Calculated properties

Calculations on gold boride (Au2B) (P63/mmc) with HSE06 yield a volume per atom of 14.3 Å^3/atom.
With HISS, we obtain for La2CuGeAl6 (P4mm) a theoretical energy band gap of 0.00 eV.
Calculations on Bi3Au6Te2Se (Cm) with PBEsol yield a density of states within about 0.4 eV of the Fermi energy of 0.410 states/eV per atom, a polycrystalline shear modulus in the Voigt-Reuss-Hill approximation of 20.81 GPa, an isotropic Young's modulus in the Voigt–Reuss–Hill (VRH) scheme of 57.57 GPa, a Poisson's ratio (Voigt–Reuss–Hill average) of 0.383, a longitudinal sound velocity vl (polycrystalline) of 2.963 km/s and a transverse sound velocity vt of the polycrystalline aggregate of 1.291 km/s.
With PBEsol, we obtain for kotulskite (PdTe) (P63/mmc) (-1.5% axial strain in the [0001] direction) a lowest ω_opt(Γ) (< 0 if imaginary) of 71.01 cm^-1.
Calculations on ScY3C2Te2 (P3m1) with r2SCAN (remark: doubtful) yield a resistivity ρ at 300 K of 122.5 micro-ohm cm.
Calculations on Tl3CuP2Te2 (P-4m2) with r2SCAN yield a lowest ω_opt(Γ) (< 0 if imaginary) of 31.86 cm^-1, a direction-averaged lattice contribution to the thermal conductivity at room temperature of 5.990 W/(m K), a κ_lat ⊥ c at room temperature of 6.681 W/(m K), a c-axis lattice thermal conductivity at room temperature of 4.606 W/(m K) and an average κL at room temperature (isotopically pure) of 6.037 W/(m K).
With HSE06, we obtain for the Ba-Sr-Pt compound BaSrPt (I4mm) a volume per atom of 36.8 Å^3/atom.
With PBEsol, we obtain for PbCdNa2S2Se2 (Fmm2) a B0 of 31 GPa.
With TM, we obtain for silver zinc indium sulfide (AgZn3InS5) (P1) (under 3 GPa pressure) a theoretical direct gap Eg,dir of 1.518 eV.
Calculations on ordered Al0.5In0.5N (P-4m2) (ε = +3% along [100], all other strain components zero) with SOGGA11 (remark: doubtful) yield a relative permittivity εr (electronic contribution, averaged over directions) of 6.316 and an orientationally averaged refractive index in the long-wavelength limit of 2.513.
Calculations on Rb3Na2I5 (Immm) with PBEsol yield a conduction-band effective mass of 0.29 m₀.
With r2SCAN, we obtain for the V-Cr-Ni compound VCrNi8 (P4/m) (+2.4% isotropic strain within the (001) plane) a lowest ω_opt(Γ) (< 0 if imaginary) of 145.5 cm^-1.
Calculations on platinum nickel germanide (PtNi3Ge2) (P4mm) with PET-OMat-S (machine-learned potential) yield an elastic stiffness coefficient c44 of 8.61 GPa and a Poisson's ratio (Voigt–Reuss–Hill average) of 0.432.
With HSE06, we obtain for MgSn3O4 (Cmcm) (on the lattice of MgZn3O4) a theoretical energy band gap of 0.00 eV.
Calculations on CaBa3P4As4 (Cm) with r2SCAN (remark: doubtful: it relaxed to a cell whose proportions differ from the given one's by over 8%) yield a theoretical energy band gap of 0.00 eV.
Calculations on ordered AlAs0.8Sb0.2 (I-4m2) (-1% axial strain in the [001] direction) with PBEsol yield an energy relative to the unstrained structure of 0.497 meV/atom and an applied uniaxial stress (σ > 0 for tension) of -0.636 GPa.